{"formula": "N dangling bond (backed by two Si) with S in place of the N near the interface of nitrided SiO2 on Si(110)", "case": "in the silicon, 0.2 Å away from interface 2", "xc": "HSE", "remark": "one site in one model; the defect moves or rebonds away from this site; not checked against measurements", "passivation reaction energy (negative if exothermic) exchanging atoms with orthorhombic S8 and N2 molecules (Fermi level at mid-gap of Si) [eV]": 0.10}